Computed values

GGA-PBEsol predicts that Y4Ga3Au [Cm] has a ρ of 6.822 g/cc, a ⟨dNN⟩ of 2.822 Å, a lattice constant a of 8.083 Å, a cell parameter along the b axis of 8.428 Å, a c of 5.801 Å and an interaxial angle β in the conventional cell of 110.2 °.

r²SCAN+rVV10 gives ordered Sn0.125Ge0.875Se [Cm] a ρ of 5.407 g/cc, a ⟨dNN⟩ of 2.566 Å, a lattice constant a of 9.056 Å, a cell parameter along the b axis of 7.691 Å, a c of 11.10 Å and an interaxial angle β in the conventional cell of 90.03 °.

HSE06+D3 gives Lu5SbTeO12 [P1] a ρ of 8.811 g/cc, a ⟨dNN⟩ of 2.057 Å, a lattice constant a of 6.285 Å, a cell parameter along the b axis of 6.342 Å, a c of 6.488 Å and an average distance from Sb to its 3 nearest neighbors of 2.085 Å.

r2SCAN meta-GGA predicts that CuAgB2Se4 [I-4] has a ρ of 5.846 g/cc, a ⟨dNN⟩ of 2.193 Å, a lattice constant a of 5.521 Å, a c of 9.486 Å, an average distance from Cu to its 4 nearest neighbors of 2.454 Å and an average distance from Ag to its 4 nearest neighbors of 2.569 Å.

rev-vdW-DF2 predicts that SiSbTe2S [P1] has a ρ of 4.918 g/cc, a ⟨dNN⟩ of 2.452 Å, a lattice constant a of 6.909 Å, a cell parameter along the b axis of 6.957 Å, a c of 8.022 Å and a ⟨dNN⟩ for Te of 2.552 Å.

r2SCAN meta-GGA gives Ag4PdSn [C2] a ρ of 10.30 g/cc, a ⟨dNN⟩ of 2.817 Å, a lattice constant a of 8.874 Å, a cell parameter along the b axis of 5.072 Å, a c of 5.426 Å and an interaxial angle β in the conventional cell of 119.9 °.

r2SCAN meta-GGA predicts that Mg2Pd5Ag5 [C2/m] has a ρ of 9.623 g/cc, a ⟨dNN⟩ of 2.778 Å, a lattice constant a of 11.88 Å, a cell parameter along the b axis of 4.065 Å, a c of 8.911 Å and an interaxial angle β in the conventional cell of 116.0 °.

HSE06 hybrid DFT gives Pb5STeSe3 [Imm2] a ρ of 7.964 g/cc, a ⟨dNN⟩ of 3.034 Å, a lattice constant a of 4.376 Å, a cell parameter along the b axis of 6.219 Å, a c of 21.95 Å and an average distance from Se to its 6 nearest neighbors of 3.099 Å.

r²SCAN+D3(BJ) predicts that Os2O2BrCl3 [C2] has a ρ of 6.496 g/cc, a ⟨dNN⟩ of 2.140 Å, a lattice constant a of 5.188 Å, a cell parameter along the b axis of 11.37 Å, a c of 5.191 Å and an interaxial angle β in the conventional cell of 91.06 °.

r²SCAN+rVV10 predicts that Co3NiPt4Se16 [P1] has a ρ of 8.234 g/cc, a ⟨dNN⟩ of 2.403 Å, a lattice constant a of 8.035 Å, a cell parameter along the b axis of 8.072 Å, a c of 8.835 Å and an average distance from Co to its 6 nearest neighbors of 2.377 Å.

r2SCAN meta-GGA predicts that TiAlPt10P2 [I4/mmm] has a ρ of 16.40 g/cc, a ⟨dNN⟩ of 2.540 Å, a lattice constant a of 5.559 Å, a c of 13.68 Å, an average distance from Ti to its 12 nearest neighbors of 2.777 Å and an average distance from Al to its 12 nearest neighbors of 2.784 Å.

HSE06 hybrid DFT predicts that Ba2SrZn3O6 [C2] has a ρ of 5.567 g/cc, a ⟨dNN⟩ of 2.091 Å, a lattice constant a of 10.07 Å, a cell parameter along the b axis of 5.837 Å, a c of 6.640 Å and an interaxial angle β in the conventional cell of 91.20 °.